Simulation summary

harmonic transition-state theory on optB88-vdW//rev-vdW-DF2 gives the Cl-transfer step from adsorbed AlHCl2 to the Ru(0001) surface, AlHCl2* → AlHCl* + Cl* (remark: the same calculation in rev-vdW-DF2 missed its lab check on barriers; the saddle is mainly another motion than the bond's breaking) a log10(kf/s⁻¹) at 200 °C of 11.3, a log10(kf/s⁻¹) at 300 °C of 11.5, a log10(kf/s⁻¹) at 400 °C of 11.6, a 300 °C reverse rate constant per site at unit coverages, log10(k/s⁻¹) of 9.1 and a log10 of the reactive uptake coefficient per gas-surface collision at T = 300 °C of 0.0. harmonic transition-state theory on RPBE//rev-vdW-DF2 predicts that the surface reaction CH2CH(C)O* + O* ⟶ CHCH(C)O* + OH* on the Mo(111) slab has a log₁₀(k1/s⁻¹), forward step, per site with θ = 1 for each adsorbed reactant, T = 200 °C of -0.7, a log₁₀(k1/s⁻¹), forward step, per site with θ = 1 for each adsorbed reactant, T = 300 °C of 1.7, a log₁₀(k1/s⁻¹), forward step, per site with θ = 1 for each adsorbed reactant, T = 400 °C of 3.4 and a 300 °C reverse rate constant per site at unit coverages, log10(k/s⁻¹) of 1.6.